Task: estimate the MACE-MPA-0 (machine-learned potential) result for LaFeAl3 in Pm-3m.
Answer: atomic volume 18.9 Å3/atom

Task: estimate the LDA result for Cs2AgF5 in P4/mmm, tetragonal.
Answer: theoretical E_gap 0.00 eV

Q: What does AM05 give for BaPt2Ag2Au in Cccm?
A: The average DOS within approximately ±0.4 eV of the Fermi level is 0.373 states/eV per atom.

Q: What does PET-OMAD-S (machine-learned potential) give for PdAg2Au2 in Pmmn (2 + 2 superlattice)?
A: The B_0 is 147 GPa.

Task: estimate the HSE06 result for ordered YSn0.5Ge0.5 in C2/m, monoclinic (superlattice with a 2 + 2 repeat).
Answer: ΔE_f -0.92 eV per atom

Task: estimate the r2SCAN result for VCr2 in Fd-3m, cubic.
Answer: reflectance (589 nm) 66.79 % and optical extinction coefficient at a wavelength of 193 nm 2.437

Q: What does HSE06+D3(BJ) give for Nb2S in P4/nmm, tetragonal?
A: The theoretical E_gap is 0.00 eV.

Q: What does rVV10 give for 3R-NbS2 in R3m?
A: The atomic volume is 20.0 Å3/atom.

Q: What does rev-vdW-DF2+SOC give for Ir2Ni3 in I4/mmm, tetragonal?
A: The average DOS within approximately ±0.4 eV of the Fermi level is 1.507 states/eV per atom.

Q: What does SevenNet-0 (machine-learned potential) give for Sc4AuCuAgCd in R3m (1 + 1 superlattice)?
A: The atomic volume is 20.0 Å3/atom.

Task: estimate the r2SCAN result for YLuLa6O2 in P4/mmm, tetragonal (superlattice with a 1 + 1 repeat).
Answer: theoretical E_gap 0.00 eV

Task: estimate the HSE06 result for TiTaCu in P4/nmm, tetragonal.
Answer: atomic volume 15.6 Å3/atom